First-principles data

Formula & Symmetry & Theory & Remark & Energy of mixing from KCrF3 and KMgF3 in the C2/m structure [meV/atom] \\
\hline
CrMgK2F6 & I4/mmm, No. 139 & PET-OMat-S (machine-learned potential) & doubtful: the cell and its end members may not have kept one structure & 5.667 \\